BiSnCaBa (space group Pmmm, orthorhombic)
functional: r²SCAN
remark: doubtful: the cell and its end members may not have kept one structure
E_mix (ref. Ca2SnBi and Ba2SnBi, both P4/mmm): 62.27 meV/atom

BiLiF6 (space group P312, trigonal)
functional: GW (G0W0@r²SCAN)
theoretical E_g: 6.66 eV

SnCd2SSe2 (space group P3m1)
functional: LDA
ΔH_f: -0.50 eV atom⁻¹

MoSn2SiO6 (space group R3, rhombohedral)
functional: rVV10
remark: without LO-TO splitting
ω_max(Γ): 649 cm⁻¹

Pt3AuZn2 (space group P4/mmm)
functional: PET-OMAD-S (machine-learned potential)
V/N: 14.6 Å³/atom

Pd4Mo (space group R-3m, rhombohedral), biaxial ε_∥ = -0.75%, (0001) plane
functional: r²SCAN
V/N: 14.8 Å³/atom

RhNaCs2F6 (space group Fm-3m, cubic)
functional: PBEsol
ΔH_f: -2.39 eV atom⁻¹

TiLi2Cs2Te4 (space group C222, orthorhombic)
functional: r²SCAN
harmonic mean of the directional hole effective masses: 0.755 m_e

ZnSr2O3 (space group Pnma, orthorhombic), biaxial ε_∥ = +1%, (100) plane
functional: PBEsol
E_strained − E_unstrained: 1.328 meV/atom
average in-plane stress (tensile positive): 1.457 GPa

Nb5Ni (space group Cmmm), +2% biaxial strain in the (001) plane
functional: r²SCAN
longest Ni bond length in the first coordination shell: 3.238 angstrom
relative change in the (001) interplanar spacing: -1.970 %

Au3Co (space group P4/mmm, tetragonal)
functional: HSE06
remark: not the ground state
ΔH_f: -0.09 eV atom⁻¹

TlPF6 (space group R-3m, rhombohedral), biaxial ε_∥ = +0.8%, (0001) plane
functional: r²SCAN
remark: doubtful: two programs disagree under PBEsol
cell parameter a: 7.482 angstrom
shortest Tl–neighbor distance in the first coordination shell: 3.015 angstrom
longest Tl bond length in the first coordination shell: 3.049 angstrom

AlZnNi3Ca (space group P2/m, monoclinic)
functional: r²SCAN+rVV10
V/N: 14.6 Å³/atom

Al4Ga2N3As3 (space group Pmm2, orthorhombic)
functional: HSE06
remark: without LO-TO splitting
ω_max(Γ): 626 cm⁻¹

Mg2Ca3SrSe6 (space group C2, monoclinic)
functional: PBEsol
ΔH_f: -1.75 eV atom⁻¹

AlGaSc2N4 (space group I-4, tetragonal), biaxial ε_∥ = +0.8%, (001) plane
functional: r²SCAN
relative change in the (001) interplanar spacing: -1.281 %

MoW2TaP4 (space group P3m1, trigonal)
functional: HSE06
V/N: 14.5 Å³/atom

VAg3Te4 (space group P-43m, cubic), (110)-plane biaxial strain: +2%, cell clamped out of plane
functional: HISS
remark: without LO-TO splitting
ω_max(Γ): 278 cm⁻¹

Al5P4Sb (space group I-4m2)
functional: r²SCAN
lowest zone-center optical phonon frequency (negative if imaginary): 72.59 cm⁻¹

Cu4CaP2 (space group R-3m, rhombohedral), biaxial ε_∥ = +0.5%, (0001) plane
functional: MS-B86bl
density of states N(E) averaged over approximately E_F ± 0.2 eV: 0.197 states/eV per atom

AlMoB4 (space group Immm, orthorhombic)
functional: PBEsol
cell parameter a: 2.970 angstrom
b lattice parameter: 5.145 angstrom
unit-cell parameter c: 6.659 angstrom
ρ: 5.425 g/cm3
mean nearest-neighbor separation: 1.915 angstrom

Al3Ir2La (space group P6/mmm, hexagonal)
functional: r²SCAN
300 K lattice-scattering resistivity in the basal plane: 51.90 micro-ohm cm
e-ph resistivity at 300 K (I ∥ c): 9.111 micro-ohm cm
electron-phonon interaction constant lambda: 0.516
electronic mean free path ℓ at 300 K: 8.906 nm

Al3Cu (space group P4/nmm, tetragonal), lattice fixed to that of AgAl3
functional: r²SCAN-L
density of states N(E) averaged over approximately E_F ± 0.2 eV: 0.360 states/eV per atom

Nb2SrPb3O9 (space group P-3m1, trigonal), lattice fixed to that of Ba3SrNb2O9
functional: SevenNet-0+D3(BJ) (machine-learned potential)
lowest zone-center optical phonon frequency (negative if imaginary): -165.0 cm⁻¹